First-principles data

- Mg and Si co-doped wurtzite AlN (8.33% and 8.33% of cation sites, respectively), (0001)-oriented film at +1% biaxial strain, single Al40Mg4Si4N48 special quasirandom structure, monodomain: LDA (remark: not checked against measurements) C11 362 GPa, C12 126 GPa, C13 110 GPa, C33 320 GPa, C44 115 GPa
- SiO2/4H-SiC (polar faces), O atom (bonded to 2 Si at 1.60 to 1.64 Å with an angle of 143°; 3.0 Å from the defect's centre; 1.7 Å into the amorphous SiO2 from the interface at the C face (000-1) of 4H-SiC) at interstitial H (charge +1; at the interface at the C face (000-1) of 4H-SiC) in a stack: HSE06 (remark: one small model of the interface) ground-state O partial charge from intrinsic atomic orbitals -0.90 e
- coherently strained Nb on Pt(110), 3 monolayers: r2SCAN+rVV10 (remark: the program warned about an electronic state; the slab's magnetism may be an artefact) work function Φ 3.76 eV, shortest distance between the first layer and substrate Pt atoms 2.70 Å, Bader charge q per atom, first atomic layer 0.94 e, unsigned Hirshfeld spin moment per atom in the outermost layer 0.47 μ_B, top-layer d-band center, εd − EF 0.76 eV
- a-In–Ga–Zn–O with cation ratio In:Ga:Zn = 1:3:6, Ga atom (bonded to 4 O; 2.49 Å from the defect) at interstitial H (charge +1; as a hydroxyl; nearest metals Zn at 2.4 Å, Ga at 2.5 Å, Zn at 2.6 Å, Zn at 2.8 Å and Zn at 2.9 Å): LAK on r2SCAN geometries (remark: such values missed their lab check; a learned potential made the glass) ⁷¹Ga C_Q 15.2 MHz
- α-alumina, H-N pair (H_i–N_O), charge -1, spin 1/2, about C1 symmetry, nucleus: O with 4 Al at 1.87 to 1.98 Å and 1 H at 2.04 Å, 2.04 Å from the atom with the most spin, mean of 2 alike: HSE06 (remark: this charge is never the stable one) smallest-magnitude principal value of the ¹⁷O hyperfine tensor -29.9 MHz, principal component of A(¹⁷O) with the second-largest magnitude -30.0 MHz, ¹⁷O principal hyperfine coupling constant (largest in magnitude) -57.4 MHz, core contribution to the ¹⁷O Fermi contact term 6.70 MHz
- Zn2SiO4 (amorphous), reaction Zn-O + H2O → Zn-OH + H-O of one molecule with one Zn-O bond, arithmetic mean across 3 typical bonds: PBE0-D3(BJ) on r2SCAN+rVV10 geometries (remark: barely checked against measurements; a learned potential made the glass; probably about 0.2 eV too low, to judge by coupled cluster on molecules; the search is unsure in glasses with a metal; many such bonds gave no path; at some sites the attacked bond doesn't fully break; a higher saddle may lie on the way; at some sites a higher saddle may lie on the way; at some sites it includes a lasting rearrangement of the glass) ΔE‡ (relative to the separated gas molecule and glass) 1.14 eV
- single Cr atom on freestanding 1H-NbS2 monolayer with one S vacancy in the top S layer: rev-vdW-DF2 (remark: the same calculation in r2SCAN+rVV10 missed its lab check) binding energy at the global-minimum site with respect to the free atom, positive if bound 3.55 eV, transition-state energy for penetration relative to the free atom -1.53 eV, relative energy of the deepest site (zero: Cr atom in its bulk) 0.79 eV, transition-state energy of through-layer migration, bulk chromium as reference 2.80 eV, energy relative to an adatom on the pristine sheet at its deepest site 0.48 eV, saddle-point energy for permeation through the sheet, relative to an adatom on the pristine sheet 2.49 eV
- Si-doped tetragonal ZrO2 (P42/nmc) with 6.25% of the cation sites substituted, Zr30Si2O64 SQS supercell, one configuration, matched to the polar phase's (111) plane at +1% biaxial strain, own lowest-energy orientation: r2SCAN+rVV10 (remark: the tetragonal cell is distorted, and is tetragonal only on average) volume per cation 33.74 Å3, mean in-plane stress (tensile positive) 0.9 GPa
- β-Si3N4(0001) with 6.0 NH2 and 6.0 NH per nm², band of the symmetric N-H stretch of weakly hydrogen-bonded NH2 bonded to Si (4 modes per cell) at the reacting site after the step N-H* + MoF6 → N-MoF5* + HF, 1.5 nm² cell: PBEsol (remark: not checked against measurements; the product may have lower forms; rough, from few k-points) infrared band strength per cell, summed over the two in-plane axes 320 km/mol
- 4H-silicon carbide, Ti-for-Si substitution (Ti_Si), 4H, Si(k) site, neutral charge state: PBEsol (remark: from a small supercell, whose images affect the defect strongly) on-site spring constant k_min of titanium in the most compliant direction 20.1 eV/Å², on-site force constant of Ti along the intermediate principal axis 24.6 eV/Å², Ti self-force constant along the stiffest principal axis 24.6 eV/Å²
- gas-phase dissociative electron attachment e⁻ + AlBr3(SMe2) → AlBr2(SMe2)⁻ + Br: PBE0-D3(BJ)//ωB97X-D3(BJ) (remark: not checked against measurements) thermodynamic threshold (T = 0 K) 2.72 eV
- tungsten disilicide (I4/mmm, tetragonal), Co-for-Si substitution (Co_Si): r2SCAN relaxation volume in a 225-site supercell 1.4 Å3, shortest defect–Si distance 2.48 Å, Q_Bader(Co), defect atom 0.02 e, local magnetic moment of the Co defect atom, positive when parallel to the cell's total moment 1.85 μ_B
- zinc oxide (P6_3mc, hexagonal), WZ, [10-10] tension, other σij = 0: HSE06 on r2SCAN geometries (remark: the same calculation in r2SCAN missed its lab check) ideal tensile strength (ITS) estimate at the critical strain from r2SCAN 20.2 GPa
- Al(CH3CH(CH2)CH3)2Cl* dissociation to Al(CH3CH(CH2)CH3)Cl* + CH3CH(CH2)CH3* on the Al/Ir termination of IrAl(110): harmonic transition-state theory on RPBE//rev-vdW-DF2 (remark: an adsorbate has partly split) base-10 logarithm of the forward reaction rate constant in s⁻¹ at 200 °C 7.7, base-10 logarithm of the forward reaction rate constant in s⁻¹ at 300 °C 8.6, base-10 logarithm of the forward reaction rate constant in s⁻¹ at 400 °C 9.3
- bare W(110), reaction MoCp2H2 → C10H11Mo* + H* (by C-H scission; MoCp2H2 = bis(cyclopentadienyl)dihydridomolybdenum) at a full inhibitor layer of acetic acid (bound by AcOH → C2H3O2* + ½ H2; 7.4 per nm²), 1.48 nm² cell: r2SCAN+rVV10 (remark: not checked against measurements; from a constrained structure, not a true saddle) transition-state energy referenced to the reactants at infinite separation 7.72 eV, barrier height measured from the adsorbed state 8.23 eV
- reaction Al(CH3)3* → Al(CH3)2* + CH3* on Al-terminated θ-CuAl2(001) precovered with 2.2 hfac per nm², 1.83 nm² cell, hfac: hexafluoroacetylacetonate: rev-vdW-DF2 (remark: this method missed its lab check on clean surfaces' barriers; the surface itself rearranges; counts from the reactant's rearranged layer; the search may have missed a lower arrangement of the layer; it binds differently on the clean surface; the clean surface's cell may differ in width) coverage-induced shift of the transition-state energy from its clean-surface value, both relative to the gas phase 0.78 eV
- monoclinic gallium oxide, C interstitial (C_i), net magnetization 0 μB (q = +4), 1 μB (q = +3): HSE06 + one-dimensional multiphonon theory (remark: one charge is never the lowest (negative U); from an extrapolated curve; near or past the s-wave limit, so it only shows fast capture; such values missed their lab check badly, and real capture can be far faster) direct nonradiative multiphonon electron capture cross section at T = 300 K, initial charge state +4 8.3e-13 cm², direct nonradiative multiphonon electron capture cross section at T = 150 K, initial charge state +4 1.2e-12 cm², direct nonradiative multiphonon electron capture cross section at T = 450 K, initial charge state +4 6.7e-13 cm², direct multiphonon electron capture coefficient at 300 K for the defect in charge state +4 1.9e-05 cm³/s, local Arrhenius activation energy of the electron-capture cross-section σn at about 300 K, trap charge +4 before capture -0.01 eV
- bare (0001) face of cobalt, reaction Ru(EtCp)2 → C14H17Ru* + H* (by C-H scission; Ru(EtCp)2 = bis(ethylcyclopentadienyl)ruthenium) at a full inhibitor layer of 3-hexyne (bound by hexyne → C6H9* + ½ H2; 3.4 per nm²), 1.47 nm² periodic slab model: rev-vdW-DF2//r2SCAN+rVV10 (remark: not checked against measurements) final-state energy with products adsorbed, relative to reactants at infinite separation 1.27 eV
- gaseous Ir(OH)3, name: trihydroxoiridium: r2SCAN-D4//ωB97X-D3(BJ) (remark: not checked against measurements) vertical ionization energy 8.67 eV, adiabatic ionization potential 8.42 eV, EA (vertical) 0.39 eV, electron affinity (adiabatic) 1.10 eV, VDE (anion) 2.00 eV
- hydrogen-passivated (2×1) reconstruction of the silicon (001) surface, outside the reaction site, reaction SiHCl3(g) → SiCl3* + H* (dissociative adsorption) at the two atoms of one dimer (bare Si and bare Si), 2.36 nm² simulation cell: RPBE//r2SCAN+rVV10 (remark: r2SCAN+rVV10 missed its lab check on barriers) ΔE‡ (from the adsorbed state) 0.53 eV, apparent barrier referenced to separated reactants 0.68 eV, Ea,rev 2.26 eV, effective energy barrier (largest climb from any state to any later state on the path) 0.68 eV
- gaseous IrOCl2, name: dichlorooxoiridium: ωB97X-D3(BJ) zero-point vibrational energy 0.148 eV
- reaction [TeO(OH)5]⁻(aq) ⇌ [TeO2(OH)4]²⁻(aq) + H⁺(aq): r2SCAN-D4/SMD//B3LYP-D4 with no outer waters and a literature proton hydration energy (remark: the same calculation in ωB97M-V/SMD missed its lab check; the method's mean absolute error on like measurements is 4.0 log units) −log Ka at 25 °C 15.8
- the gas-phase ligand exchange TiI4 + TiCl4 → TiClI3 + TiCl3I: r2SCAN-D4//ωB97X-D3(BJ) (remark: not checked against measurements) TS enthalpy at 298 K relative to separated reactants (singlet pathway, step 1 of 2) 23.6 kJ mol⁻¹
- reaction Ru(EtCp)(dmpd)* + H* → Ru(EtCp)* + Hdmpd* on Ru(0001), Hdmpd: 2,4-dimethyl-1,3-pentadiene, dmpd: 2,4-dimethylpentadienyl: rev-vdW-DF2 (remark: this method missed its lab check; an adsorbed state has a lower form, perhaps behind a barrier; the path may rise further; only an estimate, as no saddle converged) ΔE‡ from the separately adsorbed reactants 1.08 eV